First-principles data

rhombohedral BiCa<sub>2</sub>Cl [R-3m], element: Bi
functional: r2SCAN meta-GGA
principal component of the electric field gradient at the bismuth nucleus: 17.58 10²¹ V/m²
EFG asymmetry parameter η at Bi: 0.00
quadrupolar coupling constant C<sub>Q</sub> of ²⁰⁹Bi: 179.4 MHz
highest ²⁰⁹Bi NQR frequency: 29.9 MHz